Calculated properties

r2SCAN gives an O atom (bonded to 1 In, 1 Ga and 1 Zn at 1.88 to 2.09 Å) in amorphous InGaZnO4 of low density (4.75 g/cm³) (defect-free, quenched sample 1) (remark: such values missed their lab check; a learned potential made the glass) a quadrupole coupling C_Q of ¹⁷O of 4.59 MHz and a field-gradient asymmetry η of 0.31.